Calculated properties

Task: estimate the r²SCAN result for InAg₂La in Fm-3m.
Answer: net magnetic moment 0.00 μB/atom